DFT results

Ti (space group P6/mmm)
functional: DFT (r2SCAN)
electronic DOS in a window of about ±0.2 eV centered on the Fermi energy: 0.806 states/eV per atom
average band velocity magnitude at E$_F$: 2.163 10⁵ m/s

NbC, (0001) film, about 9 Å thick, with In for the outermost Nb
functional: DFT (PBE)
electronic DOS in a window of about ±0.2 eV centered on the Fermi energy: 0.186 states/eV per atom

Ti3MoN2 (space group Imm2), (100) surface, 8.3 Å film
functional: DFT (LDA)
electronic DOS in a window of about ±0.2 eV centered on the Fermi energy: 0.772 states/eV per atom

(100)-oriented tetragonal diiron arsenide surface (space group P4/nmm), 7.3 Å film
functional: r²SCAN+rVV10
electronic DOS in a window of about ±0.2 eV centered on the Fermi energy: 0.716 states/eV per atom
spin polarization ratio near the Fermi energy: -27.44 %
maximum spin magnetic moment on a single atom: 2.958 μ_B